Computed values

According to r2SCAN ΔSCF on r2SCAN+rVV10 geometries, a surface Ti atom (bonded to 5 O, and to O of the adsorbate; 0.7 Å below the adsorbate-free surface's top heavy atom; one of 2 alike) beside reacted hexafluoroacetylacetone (enol) (split into C5HF6O2 (on Ti) and H (on O)) on clean anatase TiO₂(101) (coverage 0.86 per nm²) (remark: its lab check passed, but had no case like this; other products may be lower; less sure, as electrons probably drifted into a level that the hole pulls down; less sure for a transition metal in a compound) has a core-level Ti 2p3/2 binding-energy shift (relative to the substrate's own line) of -0.04 eV and a final-state (screening) part of the Ti 2p3/2 shift (relative to the substrate's own line) of 0.06 eV.

At the PBEsol ΔSCF on r2SCAN+rVV10 geometries level, a Ti atom (bonded to 4 F) of gaseous titanium tetrafluoride (TiF4) (isolated molecule) (remark: less sure for a transition metal in a compound) shows a core-level Ti 2p3/2 binding-energy shift (relative to Ti bonded to 4 Cl in gaseous TiCl4) of 2.39 eV.

At the RPBE ΔSCF on r2SCAN+rVV10 geometries level, a surface Ti atom (bonded to H and 8 Si, and to C and Al of the adsorbate; 0.1 Å above the adsorbate-free surface's top heavy atom) beside intact adsorbed AlMe2(OiPr) on clean C54-TiSi₂(001) slab (coverage 0.64 per nm²) (remark: its lab check passed, but had no case like this; the thin slab distorts; the surface is metastable, as it has a lower form; a bond of the surface opens) shows a core-level Ti 2p3/2 binding-energy shift (relative to the substrate's own line) of 0.62 eV.

According to r2SCAN ΔSCF on r2SCAN+rVV10 geometries, a surface Ti atom (bonded to 5 N, and to F of the adsorbate; 0.1 Å below the adsorbate-free surface's top heavy atom) beside reacted hexafluorobutadiene (split into C4F5 (on Ti) and F (on Ti)) on bare, unpassivated (100) TiN (coverage 0.86 per nm²) (remark: its lab check passed, but had no case like this; other products may be lower) has a core-level Ti 2p3/2 binding-energy shift (relative to the substrate's own line) of 0.21 eV, an initial-state part of the Ti 2p3/2 shift (relative to the substrate's own line) of 0.32 eV and a final-state (screening) part of the Ti 2p3/2 shift (relative to the substrate's own line) of -0.11 eV.

According to HSE06 ΔSCF on r2SCAN+rVV10 geometries, a Ti atom (bonded to 4 O, and to O of the surface) of intact adsorbed Ti(OMe)4 on am-Al₂O₃ with a surface OH concentration of 7.2 per nm² (coverage 0.90 per nm²) (remark: not checked against measurements; one small patch, and a learned potential made the glass; the surface is metastable, as it has a lower form; less sure, as electrons probably drifted into a level that the hole pulls down; less sure for a transition metal in a compound) has a core-level Ti 2p3/2 binding-energy shift (relative to Ti bonded to 4 O in gaseous Ti(OMe)4) of 0.42 eV.